First-principles data

formula	symmetry	functional	remark	average volume per atom [Å³ per atom]
hexagonal Sn4Sc3Si	P-6	PBEsol	-	22.2
rhombohedral Fe3Cr5Mn3Si5	R3m	PBEsol	doubtful	11.0
orthorhombic InNa5O4	Pmmn	r²SCAN+D4	-	15.1
tetragonal AuNaC2	P4/mmm	PBEsol	-	17.9